Computed values

We ran MACE-MPA-0 (machine-learned potential) on Mo1 Se4 V1 in Pc, #7 and found that its formation energy per atom is -0.36 eV/atom.
We ran PBEsol on Al2MoO6 in P-31m and found that its lowest zone-center optical phonon frequency (negative if imaginary) is 255.7 cm^-1, its average high-frequency dielectric constant is 6.415, its long-wavelength index of refraction (isotropic average) is 2.533 and its optical birefringence (extraordinary minus ordinary) is 0.361.
When Ba1 Ge1 Mg1 in P4/nmm, #129 is calculated with PBE, the formation energy per atom is -0.55 eV/atom.
We ran LDA on ordered Zr0.5Ti0.5N in P4/mmm, #123 and found that its C13 is 126.0 GPa, its C44 is 140.7 GPa, its Poisson's ratio ν_H in the Hill approximation is 0.246, its aggregate compressional wave velocity V_P is 8.957 km/s, its transverse acoustic velocity v_T in polycrystalline form is 5.198 km/s and its Debye temperature from elastic constants is 783.9 K.
When Co4NiSi10 in C2/m (-3.6% uniaxial strain along [010]) is calculated with r2SCAN, the electronic density of states near the Fermi level (within about 0.4 eV) is 0.261 states/eV per atom, the E_strained − E_unstrained is 11.10 meV atom⁻¹ and the applied uniaxial stress (σ > 0 for tension) is -7.204 GPa.
We ran PBEsol on Cr1 Fe1 V2 in P4/mmm, #123 and found that its atomic volume is 11.6 Å3/atom.
When Al1 O7 Si2 Y1 in C2/m, #12 is calculated with HSE06, the theoretical min. direct gap is 6.629 eV.
When ordered AlSe0.25S0.75 in P3m1, #156 is calculated with PET-OMAD-S+D3(BJ) (machine-learned potential) (remark: without LO-TO splitting), the highest optical phonon frequency at Γ is 492 cm^-1.
When Al1 As1 Au1 I1 in R3m, #160 (-0.8% (0001) biaxial strain) is calculated with PET-MAD-S 1.6 (machine-learned potential), the E_strained − E_unstrained is 1.120 meV atom⁻¹ and the avg. in-plane stress (+ = tension) is -0.817 GPa.
When HgTe (F-43m) is measured, the longitudinal speed of sound is 2.76 km/s (298 K) and the Debye temperature is 142 K (zinc blende, from elastic constants). We ran PET-OMAD-S (machine-learned potential) on HgTe in F-43m and found that its aggregate compressional wave velocity V_P is 2.495 km/s, its transverse acoustic velocity v_T in polycrystalline form is 1.052 km/s and its Debye temperature from elastic constants is 108.6 K.
As measured, Mn1 O1 (R-3m) has a = 4.45 Å (NaCl type, rhombohedrally distorted). As measured, Mn1 O1 (manganosite, Fm-3m) has a density of 5.4 g/cm³. We ran PBE on Mn1 O1 in R-3m, #166 and found that its lattice constant a is 3.183 angstrom, its lattice parameter c is 7.443 angstrom, its volumetric mass density is 5.412 g/cm3 and its mean nearest-neighbor separation is 2.217 angstrom.
We ran rigid-ion Morse (force field) on Al1 O4 Sc1 Zn1 in R3m, #160 (-1% (0001) biaxial strain) and found that its atomic volume is 10.6 Å3/atom.
We ran r²SCAN+D3(BJ) on Al3 As1 P2 in P3m1, #156 and found that its formation energy per atom is -0.68 eV/atom.
When Sc1 Se2 Tl1 in R-3m, #166 (uniaxial [0001] strain of -3.6%) is calculated with r2SCAN, the lowest zone-center optical phonon frequency (negative if imaginary) is 52.32 cm^-1.
When O3 Sn2 Zn1 in C2/m, #12 is calculated with PBEsol+D3(BJ), the hole eff. mass (directional harmonic avg.) is 0.804 m_0.
We ran PBEsol on Mo1 O12 Te3 in Im-3m, #229 and found that its CBM effective mass is 0.31 m_0.